DFT results

When the Rh_4 cluster on α-cristobalite SiO2(101) (2.4 OSiMe3/nm², 2.4 OH/nm²) (most favorable adsorption geometry found, cluster unreacted with the surface) is calculated with r2SCAN+rVV10 (remark: this method missed its lab check; may include a change of the surface itself; an atom lies within the surface; rests on an intact structure that is metastable against reacting with the surface), the energy per atom relative to the bulk metal is 2.85 eV, the binding energy per atom against free atoms (positive if bound) is 2.94 eV and the energy to split into adsorbed clusters of 2 and 2 atoms is 2.97 eV.
We ran PBEsol on Cu_3/H:Ge(100)-(2×1), each dimer atom singly H-capped (most favorable adsorption geometry found, cluster unreacted with the surface) (remark: the same calculation in r2SCAN+rVV10 missed its lab check; rests on an intact structure that is metastable against reacting with the surface; the flat form isn't level) and found that its energy per atom relative to the bulk metal is 1.38 eV and its binding energy per atom against free atoms (positive if bound) is 2.69 eV.
When a cluster of 4 molybdenum atoms on an octahedrally coordinated (1T) PtSe2 monolayer (most favorable adsorption geometry found, cluster unreacted with the surface) is calculated with PBEsol (remark: the same calculation in r2SCAN+rVV10 missed its lab check; rests on an intact structure that is metastable against reacting with the surface; the heaped form may be barely stable, or a saddle), the energy per atom relative to the bulk metal is 2.88 eV, the binding energy per atom against free atoms (positive if bound) is 4.24 eV and the energy to split into adsorbed clusters of 2 and 2 atoms is 3.36 eV.
We ran rev-vdW-DF2 on a cluster of 5 Cu atoms on Si(100)-(2×1) whose dimers each bear one NH2 group and one H atom, with the NH2 groups confined to one side of the row (most favorable adsorption geometry found, cluster unreacted with the surface) (remark: the same calculation in r2SCAN+rVV10 missed its lab check; may include a change of the surface itself; an atom lies within the surface; rests on an intact structure that is metastable against reacting with the surface) and found that its energy per atom relative to the bulk metal is 1.03 eV, its binding energy per atom against free atoms (positive if bound) is 2.57 eV and its energy to split into adsorbed clusters of 3 and 2 atoms is 0.70 eV.
We ran PBEsol on 5-atom Co nucleus on a Ti(0001) substrate (most favorable adsorption geometry found, cluster unreacted with the surface) (remark: the same calculation in r2SCAN+rVV10 missed its lab check; a larger cell may hold a lower, longer shape; the program warned about an electronic state; the slab's magnetism may be an artefact; its magnetic state differs between methods) and found that its energy per atom relative to the bulk metal is -0.01 eV, its binding energy per atom against free atoms (positive if bound) is 5.83 eV and its energy to split into adsorbed clusters of 3 and 2 atoms is 0.22 eV.
We ran r2SCAN+rVV10 on a cluster of 5 cobalt atoms on an octahedrally coordinated (1T) HfS2 monolayer (most favorable adsorption geometry found, cluster unreacted with the surface) (remark: this method missed its lab check; rests on an intact structure that is metastable against reacting with the surface; the flat form isn't level; the reference is hcp Co, though this method puts fcc lower) and found that its energy per atom relative to the bulk metal is 1.53 eV.
We ran r2SCAN+rVV10 on a 5-atom Co cluster on TiN(111), with a full layer of F in the places of the next N (lowest form found, unreacted with the surface) (remark: this method missed its lab check; rests on an intact structure that is metastable against reacting with the surface; an idealized termination; the reference is hcp Co, though this method puts fcc lower) and found that its energy per atom relative to the bulk metal is 2.62 eV.
We ran PBEsol on a 5-atom Mo cluster on monolayer MoTe2 (lowest form found, unreacted with the surface) (remark: the same calculation in r2SCAN+rVV10 missed its lab check) and found that its energy per atom relative to the bulk metal is 2.89 eV and its binding energy per atom against free atoms (positive if bound) is 4.23 eV.